Calculated properties

[DFT (PBEsol)] HfSi₄C₅ (P3m1): ΔEf = -0.14 eV atom⁻¹
[DFT (PBEsol)] RbLiTaNbO₆ (R3m): ΔEf = -2.62 eV atom⁻¹
[PET-MAD-S 1.6 (machine-learned potential)] Cu₆CdCl₈ (Fm3̄m): ΔEf = -0.60 eV atom⁻¹
[DFT (r2SCAN)] LiIn (Pm3̄m): ΔEf = -0.35 eV atom⁻¹